DFT results

According to DFT-r2SCAN, Na2Cu5Si4O14 (P-1) has an elastic constant C24 of -31.3 GPa, an elastic constant C25 of -1.8 GPa, an elastic constant C26 of -44.3 GPa, an elastic constant C34 of -47.5 GPa, an elastic constant C35 of -29.8 GPa and an elastic constant C36 of -28.4 GPa.

At the DFT-r2SCAN level, orthorhombic La2Ir5Zn5 (No. 47) shows an elastic constant C11 of 272 GPa, an elastic constant C12 of 118 GPa, an elastic constant C13 of 93.5 GPa, an elastic constant C22 of 260 GPa, an elastic constant C23 of 103 GPa and an elastic constant C33 of 254 GPa.

According to r2SCAN+rVV10, triclinic C10H5FO3 (No. 2) has an elastic constant C11 of 30.0 GPa, an elastic constant C12 of 14.2 GPa, an elastic constant C13 of 11.9 GPa, an elastic constant C22 of 22.4 GPa, an elastic constant C23 of 5.9 GPa and an elastic constant C33 of 43.9 GPa.

At the r2SCAN+rVV10 level, orthorhombic C8H12N2S2Zn2 (No. 36) shows an elastic constant C11 of 122 GPa, an elastic constant C12 of 13.5 GPa, an elastic constant C13 of 21.4 GPa, an elastic constant C22 of 34.5 GPa, an elastic constant C23 of 10.9 GPa and an elastic constant C33 of 61.4 GPa.

At the DFT-r2SCAN level, Mg4Co2In5 (P2/m) shows an elastic constant C11 of 89.8 GPa, an elastic constant C12 of 40.8 GPa, an elastic constant C13 of 41.7 GPa, an elastic constant C22 of 79.0 GPa, an elastic constant C23 of 31.5 GPa and an elastic constant C33 of 106 GPa.

At the r2SCAN+U level, orthorhombic Gd3MoO7 (No. 19) shows an elastic constant C44 of 101 GPa, an elastic constant C55 of 76.5 GPa and an elastic constant C66 of 62.0 GPa.

At the DFT-r2SCAN level, Ti2Pd2InSb (I-42d) shows an elastic constant C11 of 180 GPa, an elastic constant C12 of 102 GPa, an elastic constant C13 of 102 GPa, an elastic constant C33 of 176 GPa, an elastic constant C44 of 58.5 GPa and an elastic constant C66 of 58.4 GPa.

At the r2SCAN+U level, triclinic Ni5(PO4)4 (No. 2) shows an elastic constant C11 of 152 GPa, an elastic constant C12 of 59.5 GPa, an elastic constant C13 of 44.9 GPa, an elastic constant C22 of 182 GPa, an elastic constant C23 of 52.3 GPa and an elastic constant C33 of 147 GPa.

At the r2SCAN+rVV10 level, Ca2YHfSb4 (P2/m) shows an elastic constant C11 of 90.9 GPa, an elastic constant C12 of 30.4 GPa, an elastic constant C13 of 45.1 GPa, an elastic constant C22 of 91.1 GPa, an elastic constant C23 of 45.1 GPa and an elastic constant C33 of 78.8 GPa.

At the DFT-r2SCAN level, tetragonal Y2Au2Sn (No. 127) shows an elastic constant C11 of 132 GPa, an elastic constant C12 of 76.2 GPa, an elastic constant C13 of 68.0 GPa, an elastic constant C33 of 127 GPa, an elastic constant C44 of 47.1 GPa and an elastic constant C66 of 43.3 GPa.

At the r2SCAN+rVV10 level, K3GeSe3 (C2/m) shows an elastic constant C46 of -1.6 GPa.

At the DFT-r2SCAN level, orthorhombic Ni2RhZn3 (No. 65) shows an elastic constant C44 of 116 GPa, an elastic constant C55 of 116 GPa and an elastic constant C66 of 31.3 GPa.

At the DFT-r2SCAN level, orthorhombic InGa (No. 59) (remark: elastically unstable) shows an elastic constant C44 of 15.9 GPa, an elastic constant C55 of -5.8 GPa and an elastic constant C66 of 1.0 GPa.

According to r2SCAN+rVV10, triclinic C3H3O2N4I (No. 2) has an elastic constant C44 of 10.7 GPa, an elastic constant C55 of 7.4 GPa, an elastic constant C66 of 5.0 GPa, an elastic constant C14 of -1.4 GPa, an elastic constant C15 of -0.6 GPa and an elastic constant C16 of 0.7 GPa.

At the DFT-r2SCAN level, monoclinic YZr5N4 (No. 12) shows an elastic constant C46 of -5.4 GPa.

According to DFT-r2SCAN, tetragonal MnFeAl (No. 129) has an elastic constant C11 of 158 GPa, an elastic constant C12 of 95.3 GPa, an elastic constant C13 of 92.0 GPa, an elastic constant C33 of 114 GPa, an elastic constant C44 of 102 GPa and an elastic constant C66 of 96.9 GPa.

At the DFT-r2SCAN level, monoclinic BaCaTiO4 (No. 11) (remark: elastically unstable) shows an elastic constant C46 of -9.4 GPa.

At the DFT-r2SCAN level, orthorhombic Y4Al3Sn (No. 25) shows an elastic constant C11 of 119 GPa, an elastic constant C12 of 52.3 GPa, an elastic constant C13 of 30.6 GPa, an elastic constant C22 of 95.9 GPa, an elastic constant C23 of 41.3 GPa and an elastic constant C33 of 144 GPa.

At the r2SCAN+U+rVV10 level, monoclinic FeSn2(BO3)2 (No. 12) shows an elastic constant C44 of 12.3 GPa, an elastic constant C55 of 18.7 GPa, an elastic constant C66 of 24.7 GPa, an elastic constant C15 of -0.9 GPa, an elastic constant C25 of -2.1 GPa and an elastic constant C35 of -0.9 GPa.

At the DFT-r2SCAN level, tetragonal SrNi2Ga2 (No. 129) shows an elastic constant C11 of 138 GPa, an elastic constant C12 of 48.0 GPa, an elastic constant C13 of 74.0 GPa, an elastic constant C33 of 104 GPa, an elastic constant C44 of 36.3 GPa and an elastic constant C66 of 14.5 GPa.

According to DFT-r2SCAN, orthorhombic Sr4RhCu3 (No. 25) has an elastic constant C44 of 20.7 GPa, an elastic constant C55 of 19.5 GPa and an elastic constant C66 of 18.6 GPa.

At the r2SCAN+rVV10 level, Y4SnPTe2 (P2/m) shows an elastic constant C44 of 57.6 GPa, an elastic constant C55 of 55.7 GPa, an elastic constant C66 of 45.7 GPa, an elastic constant C15 of -19.0 GPa, an elastic constant C25 of 19.9 GPa and an elastic constant C35 of 0.7 GPa.

At the r2SCAN+rVV10 level, Y5TeSe4 (C2/m) shows an elastic constant C11 of 109 GPa, an elastic constant C12 of 82.3 GPa, an elastic constant C13 of 54.4 GPa, an elastic constant C22 of 125 GPa, an elastic constant C23 of 35.9 GPa and an elastic constant C33 of 155 GPa.

According to DFT-r2SCAN, orthorhombic La3Cu2In7 (No. 65) has an elastic constant C11 of 124 GPa, an elastic constant C12 of 45.8 GPa, an elastic constant C13 of 29.9 GPa, an elastic constant C22 of 110 GPa, an elastic constant C23 of 43.9 GPa and an elastic constant C33 of 110 GPa.